Task: estimate the PBE0-D3(BJ)//ωB97X-D3(BJ) result for the electron-induced ion-pair dissociation of gaseous As(SiH3)3 into SiH3⁺ and As(SiH3)2⁻ (remark: not checked against measurements).
Answer: thermochemical onset at 0 K 8.93 eV

Q: What does CCSD(T)//ωB97X-D3(BJ) give for Cl⁺ fragment ion production via e⁻ + IrHCl → IrH + Cl⁺ + 2e⁻ in the gas phase (remark: not checked against measurements)?
A: The thermochemical onset at 0 K is 16.22 eV.

Q: What does PBE0-D3(BJ)//ωB97X-D3(BJ) give for the gas-phase ion-pair formation e⁻ + GeH2(OMe)2 → GeH(OMe)2⁺ + H⁻ + e⁻ (remark: not checked against measurements)?
A: The thermochemical onset at 0 K is 9.85 eV.

Task: estimate the ωB97M-V//ωB97X-D3(BJ) result for I⁺ fragment ion production via e⁻ + YI2(OH) → YI(OH) + I⁺ + 2e⁻ in the gas phase (remark: not checked against measurements; includes a large, rough spin-orbit shift).
Answer: thermochemical onset at 0 K 14.21 eV

Task: estimate the r2SCAN-D4//ωB97X-D3(BJ) result for the gas-phase dissociative ionization e⁻ + Y(EtCp) → Y + EtCp⁺ + 2 e⁻ (remark: not checked against measurements; a ground state's spin is unsure; an atom's spin-orbit lowering may be too small).
Answer: thermochemical onset at 0 K 11.38 eV

Q: What does PBE0-D3(BJ)//ωB97X-D3(BJ) give for the gas-phase dissociative electron attachment e⁻ + GeMe2Cl2 → GeMe2Cl + Cl⁻ (remark: not checked against measurements)?
A: The thermochemical onset at 0 K is 0.71 eV.

Q: What does CCSD(T)//ωB97X-D3(BJ) give for the gas-phase dissociative ionization e⁻ + GaMe2(PH3) → GaMe(PH3)⁺ + CH3 + 2 e⁻ (remark: not checked against measurements)?
A: The thermochemical onset at 0 K is 8.58 eV.

Task: estimate the CCSD(T)//ωB97X-D3(BJ) result for the reaction TiH2Cl(g) + e⁻ → TiHCl⁺(g) + H(g) + 2e⁻ (remark: not checked against measurements).
Answer: thermochemical onset at 0 K 10.40 eV

Task: estimate the CCSD(T)//ωB97X-D3(BJ) result for the gas-phase dissociative electron attachment e⁻ + NEtMe2 → CH2NMe2⁻ + CH3 (parent molecule: ethyldimethylamine) (remark: not checked against measurements).
Answer: thermochemical onset at 0 K 3.64 eV

Q: What does B2GP-PLYP-D3(BJ)//ωB97X-D3(BJ) give for the gas-phase dissociative ionization e⁻ + SrO → Sr⁺ + O + 2 e⁻ (remark: not checked against measurements)?
A: The thermochemical onset at 0 K is 9.88 eV.

Q: What does B2GP-PLYP-D3(BJ)//ωB97X-D3(BJ) give for ion-pair production in the gas phase (e + SnH2F2 → SnHF2⁺ + H⁻ + e) (remark: not checked against measurements)?
A: The thermochemical onset at 0 K is 11.45 eV.

Task: estimate the PBE0-D3(BJ)//ωB97X-D3(BJ) result for the gas-phase dissociative ionization e⁻ + GaMe2(NMe3) → GaMe2 + NMe3⁺ + 2 e⁻ (remark: not checked against measurements).
Answer: thermochemical onset at 0 K 8.28 eV

Task: estimate the CCSD(T)//ωB97X-D3(BJ) result for the gas-phase dissociative ionization e⁻ + CrO2Cl(NH2) → CrO2Cl⁺ + NH2 + 2 e⁻ (remark: not checked against measurements; some of this molecule's thresholds have a large triples correction).
Answer: thermochemical onset at 0 K 13.52 eV

Task: estimate the PBE0-D3(BJ)//ωB97X-D3(BJ) result for ion-pair production in the gas phase (e + SiCl2Br2 → SiCl2Br⁺ + Br⁻ + e) (remark: not checked against measurements).
Answer: thermochemical onset at 0 K 8.37 eV

Task: estimate the r2SCAN-D4//ωB97X-D3(BJ) result for the gas-phase dissociative ionization e⁻ + InCl2(NMe2) → InCl(NMe2)⁺ (as loosely held pieces) + Cl + 2 e⁻ (remark: not checked against measurements).
Answer: thermochemical onset at 0 K 9.18 eV

Task: estimate the PBE0-D3(BJ)//ωB97X-D3(BJ) result for F⁺ fragment ion production via e⁻ + ZrF4 → ZrF3 + F⁺ + 2e⁻ in the gas phase (remark: not checked against measurements).
Answer: thermochemical onset at 0 K 24.01 eV

Task: estimate the ωB97M-V//ωB97X-D3(BJ) result for the gas-phase dissociative ionization e⁻ + ZrCl2(OtBu) → ZrCl2 + OtBu⁺ (rearranged) + 2 e⁻ (remark: not checked against measurements).
Answer: thermochemical onset at 0 K 11.23 eV

Task: estimate the B2GP-PLYP-D3(BJ)//ωB97X-D3(BJ) result for the gas-phase dissociative ionization e⁻ + MoMeF3 → MoMeF2 + F⁺ + 2 e⁻ (remark: not checked against measurements).
Answer: thermochemical onset at 0 K 22.45 eV

Q: What does r2SCAN-D4//ωB97X-D3(BJ) give for ion-pair production in the gas phase (e + GaCl3(C2H4) → GaCl2(C2H4)⁺ + Cl⁻ + e) (remark: not checked against measurements)?
A: The thermochemical onset at 0 K is 7.69 eV.

Q: What does CCSD(T)//ωB97X-D3(BJ) give for the gas-phase dissociative ionization e⁻ + MoSCl3 → MoCl3 + S⁺ + 2 e⁻ (remark: not checked against measurements; some of this molecule's thresholds have a large triples correction)?
A: The thermochemical onset at 0 K is 14.36 eV.

Task: estimate the r2SCAN-D4//ωB97X-D3(BJ) result for the gas-phase reaction e + Ni(CO)(PF3) → CO⁺ + Ni(PF3) + 2e (remark: not checked against measurements).
Answer: thermochemical onset at 0 K 16.13 eV

Q: What does B2GP-PLYP-D3(BJ)//ωB97X-D3(BJ) give for the gas-phase dissociative electron attachment e⁻ + CH4 → CH3 + H⁻ (remark: not checked against measurements)?
A: The thermochemical onset at 0 K is 3.85 eV.

Q: What does r2SCAN-D4//ωB97X-D3(BJ) give for the gas-phase ion-pair formation e⁻ + SnMe(OH) → SnMe⁺ + OH⁻ + e⁻ (remark: not checked against measurements)?
A: The thermochemical onset at 0 K is 9.14 eV.

Task: estimate the r2SCAN-D4//ωB97X-D3(BJ) result for the gas-phase ion-pair formation e⁻ + Me2NNH2 → NMe2⁺ + NH2⁻ + e⁻ (parent molecule: 1,1-dimethylhydrazine) (remark: not checked against measurements; a ground state's spin is unsure; the ion is taken intact, though it has a lower isomer).
Answer: thermochemical onset at 0 K 10.32 eV